Simulation summary

We ran r2SCAN on fluorite-type PtGa$_2$ and found that its theoretical band gap is 0.0 eV. Experimentally, PtGa2 (Fm-3m) has a band gap of 0 eV (CaF2 type, a metal, no gap).
When Gd$_7$Ni$_2$Te$_2$ [Imm2, orthorhombic] is calculated with r2SCAN+rVV10, the theoretical band gap is 0.0 eV.
We ran HSE06+D3 on PbSnS2 [Pmc21] and found that its theoretical band gap is 1.1 eV. In the lab, PbSnS2 (Pnma) shows an optical gap of 1.05 eV.
When ErCu3Se3 [P-31m] is calculated with HSE06 (remark: 4f levels left out), the theoretical band gap is 2.0 eV.
When BiInO4 [P2/c] is calculated with HSE06+D3, the theoretical band gap is 1.4 eV.
When Pb$_2$TeO$_5$ [C2/c, monoclinic] is calculated with r2SCAN+rVV10, the theoretical band gap is 2.7 eV.
When Cu$_{16}$Mg$_8$RhGe$_7$Te$_{32}$ [I$\bar{4}$2m, tetragonal] is calculated with HSE06, the theoretical band gap is 0.2 eV.
We ran an optimally tuned hybrid with spin-orbit coupling on AgZn$_2$InTe$_4$ [I$\bar{4}$2m, tetragonal] and found that its theoretical band gap is 1.5 eV.
When CuAu-ordered InGaSb2 [P-4m2] is calculated with r2SCANh, the theoretical band gap is 0.5 eV. In the lab, Ga0.5In0.5Sb (alloy, F-43m) shows a band gap of 0.43 eV.
When galena (PbS) (start: r²SCAN) is calculated with GW (G₀W₀@r2SCAN), the theoretical band gap is 0.9 eV. In the lab, PbS (Fm-3m) shows a band gap of 0.4 eV (galena).
When Fe$_3$Ni$_4$Ga [I4/mmm, tetragonal] is calculated with r2SCAN, the theoretical band gap is 0.0 eV.
We ran HSEsol on Mg$_7$HgCd$_8$Te$_8$Se$_8$ [P1, triclinic] and found that its theoretical band gap is 1.5 eV.